When TS2 for Si–O bond cleavage in SiF₃-OSi(OH)₃ (SiO₂ cluster model) by aqueous HF₂⁻ (no further explicit waters, etchant at 1 mol/L, associative path; at this point: Si-F forms and H transfer) is calculated with B3LYP-D4/C-PCM, the Si–O distance to the leaving group is 1.829 Å, the imaginary frequency magnitude is 824 cm⁻¹, the bond-forming Si–F distance is 2.093 Å and the forming bond–leaving group bond angle is 69 °.
We ran B3LYP-D4/C-PCM on the first transition state in the aqueous cleavage of the Si-O bond of Si(OSi(OH)3)(OH)2-OSi(OH)3 (a cluster model of SiO2) by water (helped by H3PO4) (3 further explicit waters, etchant at 1 mol/L, associative path; at this point: Si-O forms) and found that its Si–O distance to the leaving group is 1.626 Å, its imaginary frequency magnitude is 149 cm⁻¹, its bond-forming Si–O distance is 2.296 Å and its forming bond–leaving group bond angle is 81 °.
When the intermediate in the aqueous cleavage of the Si-O bond of Si(OSiH3)2(OH)-OH (a cluster model of SiO2) by water (helped by H3PO4) (3 further explicit waters, etchant at 1 mol/L, associative path; at this point: adduct) is calculated with B3LYP-D4/C-PCM, the Si–O distance to the leaving group is 1.651 Å.
When the third transition state in the aqueous cleavage of the Si-O bond of Si(CH3)(OH)2-OSi(OH)3 (a cluster model of a low-k organosilicate) by HF with HCl (3 further explicit waters, etchant at 1 mol/L, its parts already together, associative path; at this point: Si-O breaks and H transfer) is calculated with B3LYP-D4/C-PCM, the Si–O distance to the leaving group is 2.007 Å and the imaginary frequency magnitude is 459 cm⁻¹.
We ran B3LYP-D4/C-PCM on the intermediate in the aqueous cleavage of the Si-O bond of Si(CH3)(OH)2-OSiH3 (a cluster model of a low-k organosilicate) by OH⁻ (4 further explicit waters, etchant at 1 mol/L, associative path; at this point: adduct) and found that its Si–O distance to the leaving group is 1.862 Å.
When the second intermediate in the aqueous cleavage of the Si-O bond of SiF3-OSn(OH)3 (a cluster model of a silicate of Sn) by HF2⁻ (3 further explicit waters, etchant at 1 mol/L, associative path; at this point: adduct) is calculated with B3LYP-D4/C-PCM, the Si–O distance to the leaving group is 1.692 Å.
When the first intermediate of Si–O bond scission in Si(OH)F₂-OSiH₃ (SiO₂ cluster model) by aqueous OH⁻ (6 further explicit waters, etchant at 1 mol/L, associative path; at this point: adduct) is calculated with B3LYP-D4/C-PCM, the Si–O distance to the leaving group is 1.657 Å.
We ran B3LYP-D4/C-PCM on the third transition state in the aqueous cleavage of the Si-O bond of SiF3-OHf(OH)3 (a cluster model of a silicate of Hf) by water (3 further explicit waters, in pure water, associative path; at this point: Si-O forms) and found that its Si–O distance to the leaving group is 1.773 Å, its imaginary frequency magnitude is 77 cm⁻¹, its bond-forming Si–O distance is 3.039 Å and its forming bond–leaving group bond angle is 81 °.